Computed values

Calculations on the Pr3Cu4Si4(1 1 4) surface [#71] with r²SCAN yield a work function φ of 3.63 eV.
Calculations on Li on Mg's site in MgF2 [Pa-3] with the study of a defect (r2SCAN, along one configuration coordinate) yield a Huang-Rhys factor of the defect of 60.8 and a room-temperature linewidth of the acceptor emission band of 1.15 eV.
Calculations on SrPd6Al4 [P-6m2] with r²SCAN yield an incompressibility of 127 GPa.
Calculations on Pd2CuAl4 [#123] with r²SCAN yield a volume of 15.1 Å^3/atom.
With r²SCAN, we obtain for LaPdHg [P-62m] a magnetization M of 0.00 μ_B/atom.
With r²SCAN, we obtain for Ni2Pd13 [P-1] a magnetization M of 0.45 μ_B/atom.
Calculations on the Mg2GaCr3S8(01-12) surface [#166] with r2SCAN+rVV10 yield an electron affinity (semilocal DFT) of 4.84 eV and a semilocal IP of 6.66 eV.
Calculations on Zn6VO4(PO4)3 [#1] with HSE yield a calculated smallest valence-to-conduction band separation at the same k-point of 5.38 eV, a crystal density of 3.73 g/cm³ and a decomposition energy (negative if stable) of 2 meV per atom.
Calculations on the MnRh4In3(1 0 0) surface [#123] with r²SCAN (remark: on the MnRh2In side of (100), O next to In, Mn and Rh, H to Mn and Rh) yield a r2SCAN dissociative adsorption energy of H2O (adjacent fragments) of -1.04 eV.
With DD-r2SCANH with spin-orbit coupling, we obtain for Ca4Bi2O [#139] a calculated band gap Eg of 1.15 eV.
Experiment gives Nd2Sn2O7 (pyrochlore, Fd-3m) a band gap of 3.5 eV. With r²SCAN, we obtain for Nd2Sn2O7 [P21/c] (remark: 4f levels left out) a calculated band gap Eg of 2.92 eV.
Calculations on the (001) surface of SmMn2Si2 [I4/mmm] with r²SCAN yield a work function φ of 2.63 eV.